crystal; system; method; remark; infrared intensity per cell for polarization perpendicular to the surface [km/mol]
α-cristobalite SiO2(101) with 4.9 single silanols per nm²; "band of the Hf-O stretch of OH bonded to Hf (mixed with the motion of the slab's own bonds; Hf-O stretch of O bonded to Hf and Si; 2 modes per cell) at the reacting site after the step O-Hf(C5H5)2Cl* + H2O → O-Hf(C5H5)2(OH)* + HCl (earlier: HfCp2Cl2 binds at O-H and loses Cl as HCl), 1.6 nm² cell"; r2SCAN+rVV10; "not checked against measurements; the product may have lower forms; less sure, as it couples to atoms that were held"; 11